First-principles data

We ran r2SCAN ΔSCF on an O_i-C_i pair in 4H-SiC (4H polytype, charge +2, on the C site with 4 Si at 1.88 to 1.90 Å, atom: O with 1 C at 1.47 Å and 2 Si at 1.67 to 1.73 Å, part of the defect) (remark: such values missed their lab check) and found that its O 1s core-level binding energy shift relative to substitutional O on the C site in charge state +2 is 0.03 eV, its O 1s BE shift due to initial-state effects, relative to the O-on-C defect at q = +2 is -0.78 eV and its final-state screening term in ΔE_B(O 1s) relative to O_C(q = +2) is 0.81 eV. We ran rev-vdW-DF2//r2SCAN+rVV10 on the reaction HfCp(NMe2)3 → C11H22HfN3* + H* (by C-H scission; HfCp(NMe2)3 = (cyclopentadienyl)tris(dimethylamido)hafnium) at a full inhibitor layer of benzaldehyde (bound by benzaldehyde → C7H5O* + ½ H2; 2.0 per nm²) on clean W(110) (lateral cell area: 1.48 nm²) (remark: not checked against measurements; a product has no bond to the surface, and might desorb) and found that its ΔE_rxn (separated reactants → adsorbed products) is -0.47 eV.